Simulation summary

With PET-OMat-S (machine-learned potential), we obtain for SnGeSe4 (P21/c) a bulk modulus of 35 GPa.